Formula  Case  Theory  Bond length O-H [Å]  Bond length O-Si [Å]  Bond length O-Al (to the adsorbate) [Å]  Hydrogen-bond length from H to its acceptor (donated to O) [Å]
α-cristobalite SiO2(101) slab with single (Q3) silanols at a coverage of 4.9 nm⁻²  surface O atom (bonded to H and Si, and to Al of the adsorbate; donating an H bond to O; level with the adsorbate-free surface's top heavy atom) beside intact adsorbed AlF3, adsorbed at a surface density of 0.61 × 10¹⁴ per cm²  r2SCAN+rVV10  0.98  1.70  1.88  2.17